First-principles data

- CdSnO3 (R32), +3% biaxial strain in the (11-20) plane: DFT-PBE (remark: doubtful: the gap is so narrow that the bands may be inverted) hole eff. mass (directional harmonic avg.) 1.443 m_0
- Nb<sub>2</sub>W<sub>2</sub>S<sub>4</sub>Te<sub>3</sub>Se, ultrathin sheet: DFT-r2SCAN (remark: doubtful) vacuum work function 5.7 eV